DFT results

| Compound | Space group | Case | Functional | Remark | Result | experiment |
|---|---|---|---|---|---|---|
| rocksalt hafnium carbide | Fm-3m | - | DFT-LDA | - | V/N 12 Å³/atom | - |
| Pd4SiGe3 | P21/m | at 12 GPa | DFT (PBE) | - | DOS within ~0.4 eV of E_F 0.264 states/eV per atom | - |
| monoclinic InN2Ti | C2/m | +1% strain applied along the [010] axis | DFT (PBE) | - | DOS within ~0.2 eV of E_F 0.428 states/eV per atom; energy difference ΔE with respect to the unstrained lattice 1.059 meV per atom; uniaxial tensile stress (negative in compression) 3.007 GPa | - |
| rhombohedral BiClCu2 | R3m | - | DFT (PBE) | - | mass density 6.834 g cm⁻³; average distance from each atom to its closest neighbor 2.397 Å; unit cell dimension a 3.688 Å; c-axis length 22.99 Å; average nearest-neighbor distance at the 4-coordinate Cu site 2.525 Å | - |
| bcc Fe | Im-3m | - | r2SCAN meta-GGA | - | B_0 182 GPa | bulk modulus 169.8 GPa (293 K, soft iron) |
| cubic BaBiNaO6Sn | F-43m | - | WC | doubtful | DOS within ~0.2 eV of E_F 0.213 states/eV per atom | - |
| monoclinic copper cobalt tin selenide | C2 | (001)-plane biaxial strain: +1% | DFT (PBE) | - | net spin moment 0.0 Bohr magnetons per atom | - |
| AgInSe2 | P4/nmm | -3% biaxial strain in the (001) plane | RPBE | - | calculated band gap E_g 0.0 eV | unstrained AgInSe2 (I-42d): band gap 1.18 eV |
| Nb8C5N | Cmmm | -1.5% biaxial strain in the (010) plane | PET-OMat-S (machine-learned potential) | - | energy difference ΔE with respect to the unstrained lattice 10.31 meV per atom; direction-averaged in-plane stress σ_ip (positive for tension) -9.084 GPa | - |
| CdCrSSe | R3m | - | PW91 | - | DOS within ~0.4 eV of E_F 0.353 states/eV per atom; largest local spin magnetic moment μ_spin 3.165 μB | - |
| rhombohedral HfLi2MoO6 | R-3 | - | PBEsol0 | - | calculated band gap E_g 4.2 eV | - |
| rhombohedral Cl12HfWZr2 | R-3m | - | r2SCAN meta-GGA | doubtful: it includes the strain energy of another functional's geometry | ΔH_f -1.5 eV per atom | - |
| Pd2Ni2AuIn5 | Pm | -2% biaxial strain in the (001) plane | DFT (PBEsol) | - | d_max from Ni to its first coordination shell 3.346 Å; ε_⊥ (normal to the (001) plane) 2.671 % | - |
| TaMoS2Se2 | P3m1 | - | PBE+D3(BJ) | - | unit cell dimension a 3.290 Å; c-axis length 12.32 Å; mass density 7.176 g cm⁻³; average distance from each atom to its closest neighbor 2.477 Å; minimum first-shell coordination distance d_min of Se 2.540 Å; d_max from Se to its first coordination shell 2.581 Å | - |
| orthorhombic Cd2PbSSe2 | Imm2 | - | DFT (PBE) | doubtful | harmonic mean of the directional hole effective masses 1.291 mₑ | - |
| rhombohedral AlGa3O8Zn2 | R-3m | (0001)-plane biaxial strain: -1.5% | DFT (PBEsol) | - | electron band mass 0.27 mₑ | - |
| tetragonal lanthanum aluminate | I4/mcm | - | SevenNet-l3i5+D3(BJ) (machine-learned potential) | - | ΔH_f -3.4 eV per atom | LaAlO3 (perovskite, R-3c): formation enthalpy -1801.6 kJ/mol (298 K) |
| hexagonal close-packed zinc | - | +1% strain applied along the [0001] axis | PET-OMat-S (machine-learned potential) | - | energy difference ΔE with respect to the unstrained lattice 0.053 meV per atom; uniaxial tensile stress (negative in compression) 0.122 GPa | - |
| SbNiS3 | C2/m | at 3 GPa | rVV10 | - | V/N 19 Å³/atom | - |
| InGa3Te4 | P3m1 | - | PBE+D3(BJ) | - | V/N 31 Å³/atom | - |
| trigonal Ag2AsIPb | P3m1 | (0001)-plane biaxial strain: +1.5% | SCAN | - | V/N 28 Å³/atom | - |
| wurtzite zinc selenide | - | - | DFT (PBE) | - | unit cell dimension a 4.050 Å; c-axis length 6.652 Å; mass density 5.073 g cm⁻³; average distance from each atom to its closest neighbor 2.483 Å; minimum first-shell coordination distance d_min of Se 2.483 Å; d_max from Se to its first coordination shell 2.489 Å | a = 4, c = 6.54 Å (hexagonal), density 5.28 g/cm³ (wurtzite) |
| tetragonal GePSbZn2 | P4mm | - | DFT (PBE) | - | calculated band gap E_g 0.0 eV | - |
| tetragonal Al3CoPtRh | P4mm | - | PET-OMat-S (machine-learned potential) | - | ΔH_f -0.9 eV per atom | - |
| Zn3As2S2Cl8 | C2/m | - | DFT (PBEsol) | - | V/N 27 Å³/atom | - |
| CdZnSeTe | Pm | -2% biaxial strain in the (001) plane | Stillinger-Weber (force field) | - | V/N 27 Å³/atom | - |
| L12 Fe3Pd | Pm-3m | spins ferromagnetic | DFT (PBEsol) | - | DOS within ~0.4 eV of E_F 1.118 states/eV per atom; spin polarization P close to the Fermi level -50.41 %; largest local spin magnetic moment μ_spin 2.630 μB | - |
| Nb3W3PtAl | R3 | - | r2SCAN meta-GGA | - | ΔH_f -0.2 eV per atom | - |
| tetragonal AgC2ZnZr | I-4m2 | (001)-plane biaxial strain: -1.6% | PET-OMAD-S (machine-learned potential) | - | energy difference ΔE with respect to the unstrained lattice 5.499 meV per atom; direction-averaged in-plane stress σ_ip (positive for tension) -3.055 GPa | - |
| cubic perovskite yttrium orthoaluminate | - | - | r2SCAN meta-GGA | - | electron band mass 0.47 mₑ | - |
| trigonal S5Se3Sn4 | P3m1 | - | PBE+D3(BJ) | doubtful | harmonic mean of the directional hole effective masses 0.454 mₑ | - |
| corundum-type gallium oxide | - | -1.2% strain applied along the [11-20] axis | GFN1-xTB (tight binding) | - | energy difference ΔE with respect to the unstrained lattice 0.526 meV per atom; uniaxial tensile stress (negative in compression) -1.249 GPa | - |